formula  space group  case  method  remark  result  measured
CaFe2C2  Fddd  -  PBEsol  -  cell parameter a 5.700 Å; cell parameter along the b axis 8.299 Å; c lattice constant 9.210 Å; crystallographic density D_x 5.360 g/cm^3; average nearest-neighbor distance 2.039 Å; average distance between Fe and its 4 nearest neighbours 1.905 Å  -
ordered Ba0.75Sr0.25  P-6m2, hexagonal  Ba-site Cs (next to 12 Ba), substituted fraction x = 1/27  r²SCAN  -  substitution energy E_sub 0.56 eV  -
SrSi2  P-3m1  -  LDA  -  DOS within ~0.4 eV of E_F 0.242 states/eV per atom  -
MoNbSe3Te  Pmn2_1, orthorhombic  atomically thin sheet, 2-layer slab  HSE06+D3(BJ)  -  DOS within ~0.2 eV of E_F 0.543 states/eV per atom  -
CaSr8  I4/mmm, tetragonal  -  PET-OMat-S (machine-learned potential)  -  formation enthalpy 0.01 eV/atom  -
Bi2SrO6  P-31m, trigonal  Bi-site Na, substituted fraction x = 1/6  r²SCAN  -  calculated widest gap in the density of states around E_F 0.701 eV; calculated energy separation between the highest filled and lowest empty states 0.000 eV  undoped Bi2SrO6 (P-31m): optical gap = 2.0 eV (diffuse reflectance)
Rh5W  Amm2, orthorhombic  -  r2SCAN+SOC  -  volume per atom 14.0 Å³/atom  -
4H(b)-TaSe2  -  Se-site Ge (site 1 of 2), substituted fraction x = 1/24  HSE06  doubtful: it includes the strain energy of another functional's geometry  substitution energy E_sub 2.28 eV  -
Ge2Si5  C2/m, monoclinic  -  HISS  -  calculated bandgap energy 1.30 eV  -
Al5InPAs5  Cm, monoclinic  -  TPSS  doubtful  electron effective mass m* 0.31 mₑ  -
Ti2V2C3N  R-3m  (11-20) surface, 4.4 Å film  r²SCAN  -  DOS within ~0.2 eV of E_F 0.496 states/eV per atom  -
AlNiCo2(100)  I-4m2, tetragonal  slab thickness = 5.4 Å  mBEEF  doubtful: it includes the strain energy of another functional's geometry  γ_surf 2.05 J/m^2  -
IrFeTa6  Pm-3, cubic  -  r²SCAN  -  crystallographic density D_x 16.72 g/cm^3; average nearest-neighbor distance 2.612 Å; cell parameter a 5.097 Å; average distance between Ta and its 14 nearest neighbours 2.962 Å  -
PuRu  Pm-3m  (110) surface, 11.7 Å film  r²SCAN  doubtful  DOS within ~0.2 eV of E_F 1.510 states/eV per atom; electron spin polarization in an energy window around E_F 58.47 %; largest local magnetic moment (spin contribution) 5.303 μB  -
PtCo2Si2  -  film with its surfaces parallel to the (100) planes, ~13 Å thick, indexed on the ordered crystal's axes  PBEsol  -  vacuum work function 4.94 eV  -
VNi2Al  Fm-3m  Cu substituting for Ni, 1 in 16  r2SCAN+rVV10  -  DOS within ~0.4 eV of E_F 0.881 states/eV per atom  -